Calculated properties

BaIr2O5 (No. 2) by r²SCANh → volume 15.2 Å³/atom